## CoZnTe₂ (101̄0) surface (P3̄m1, no. 164), film thickness 10.9 Å
PBEsol results
average nearest-neighbor distance: 2.579 angstrom
distance between the top and bottom atomic planes of the slab: 9.701 angstrom
minimum nearest-neighbour distance: 2.520 angstrom

## Fe₃CoPtNi (112̄0) surface (P3m1, no. 156), film thickness 7.9 Å
LDA results
average nearest-neighbor distance: 2.351 angstrom
distance between the top and bottom atomic planes of the slab: 5.956 angstrom
minimum nearest-neighbour distance: 2.286 angstrom